compound & space group & theory & result \\
\hline
HfNi & Pnma, no. 62 & r2SCAN, from the Fermi surface & mean plasma frequency 3.31 eV \\
KPb$_5$ScO$_{12}$ & Cm, no. 8 & r2SCAN+rVV10 & volume 15.7 Å³/atom \\
Ba$_4$Sc$_2$Hf$_2$O$_{11}$ & P4/mmm, no. 123 & hybrid DFT (HSE06) & calculated band gap 3.22 eV \\
NaO$_3$ & Pcca, no. 54 & r2SCAN+rVV10 & net magnetic moment 0.00 μB/atom \\